First-principles data

With r2SCAN with HSE06 band edges, we obtain for crystalline HfTaN2 on amorphous HfSiO4 with 2 O/nm² between them (remark: a learned potential made the glass; doubtful) a barrier height ΦBp of 3.387 eV. Calculations on the largely disordered La/a-HfO2 interface, with 7 O/nm² at the interface with r2SCAN with HSE06 band edges (remark: a learned potential made the glass; doubtful) yield a barrier height ΦBp of 4.705 eV. Calculations on the crystalline W3HfC4/a-HfSiO4 interface, with 2 O/nm² at the interface with r2SCAN with HSE06 band edges (remark: a learned potential made the glass; doubtful) yield a barrier height ΦBp of 3.388 eV. Calculations on Ti3Mn on amorphous HfO2 with r2SCAN with HSE06 band edges (remark: a learned potential made the glass; doubtful) yield a barrier height ΦBp of 4.271 eV.